First-principles data

Crystal & Case & Theory & Remark & Result \\
\hline
amorphous HfO$_{2}$ surface with an OH density of 6.7 nm⁻² & reaction O-H* + Hf(NMe2)4 → O-Hf(NMe2)3* + HNMe2 (Hf(NMe2)4 = tetrakis(dimethylamido)hafnium) at a full inhibitor layer of butyltrihydroxysilane (bound by Si(nBu)(OH)3 + OH* → SiC4H11O3* + H2O; 4.2 per nm²), at a gas pressure of 10 Pa, in a 1.19 nm² simulation cell & transition-state theory on r2SCAN+rVV10 & not checked against measurements; from a constrained structure, not a true saddle; one patch of a glass that a learned potential made; other bonds change too; the final products' energy is unknown; the reference layer relaxed to a lower form; with estimated vibrations & log10(r$_{net}$ / s⁻¹) per site at 150 °C, competing reactions neglected -63.1; log10(r$_{net}$ / s⁻¹) per site at 250 °C, competing reactions neglected -52.1; log10(r$_{net}$ / s⁻¹) per site at 350 °C, competing reactions neglected -44.5 \\
clean (110) facet of W & reaction [C4H9S]* + HfCp(NMe2)3 → NMe2* + [C4H9S]Hf(C5H5)(NMe2)2 (HfCp(NMe2)3 = (cyclopentadienyl)tris(dimethylamido)hafnium) at a full inhibitor layer of butanethiol (bound by BuSH → C4H9S* + ½ H2; 6.1 per nm²), at a gas pressure of 10 Pa, in a 1.48 nm² simulation cell & transition-state theory on r2SCAN+rVV10 & not checked against measurements; an inhibitor lifts off the surface, over an unknown barrier; from a constrained structure, not a true saddle; the final products' energy is unknown; with estimated vibrations & log10(r$_{net}$ / s⁻¹) per site at 150 °C, competing reactions neglected -104.0; log10(r$_{net}$ / s⁻¹) per site at 250 °C, competing reactions neglected -85.5; log10(r$_{net}$ / s⁻¹) per site at 350 °C, competing reactions neglected -72.9 \\
clean TiN (100) facet & reaction Mo(CO)6 → Mo(CO)5* + CO* at a full inhibitor layer of pyridine (bound by pyridine → C5H4N* + ½ H2; 4.5 per nm²), at a gas pressure of 10 Pa, in a 1.78 nm² simulation cell & transition-state theory on rev-vdW-DF2//r2SCAN+rVV10 & not checked against measurements; from a constrained structure, not a true saddle; its electronic state is in doubt; the final products' energy is unknown; the inhibitors move aside, over an unknown barrier; with estimated vibrations & log10(r$_{net}$ / s⁻¹) per site at 150 °C, competing reactions neglected -51.7; log10(r$_{net}$ / s⁻¹) per site at 250 °C, competing reactions neglected -42.2; log10(r$_{net}$ / s⁻¹) per site at 350 °C, competing reactions neglected -35.7 \\
wurtzite CoO(0001) with 5.7 bridging OH per nm² (a model of native cobalt oxide) & reaction O-H* + MoO2Cl2 → O-MoO2Cl* + HCl at a full inhibitor layer of butanethiol (bound by BuSH + OH* → C4H9S* + H2O; 5.7 per nm²), less one molecule per cell,, at a gas pressure of 10 Pa, in a 1.40 nm² simulation cell & transition-state theory on optB88-vdW//r2SCAN+rVV10 & not checked against measurements; from a constrained structure, not a true saddle; its electronic state is in doubt; the top may be a constrained point on the way into the layer; this method nearly closes the oxide's gap; with estimated vibrations & log10(r$_{net}$ / s⁻¹) per site at 250 °C, competing reactions neglected 3.0; log10(r$_{net}$ / s⁻¹) per site at 400 °C, competing reactions neglected 2.2; log10(r$_{net}$ / s⁻¹) per site at 550 °C, competing reactions neglected 1.8 \\